MnFeIn2O6 (P1) by r²SCAN+U -> net magnetic moment μ 0.10 μB per atom
TiO (P-62m) by GGA-PBE -> net magnetic moment μ 0.00 μB per atom